Calculated properties

We ran r2SCAN meta-GGA on cesium hexafluoroaurate(V) [#148] and found that its calculated direct gap Eg^dir is 2.94 eV and its calculated fundamental gap including spin–orbit effects is 2.81 eV.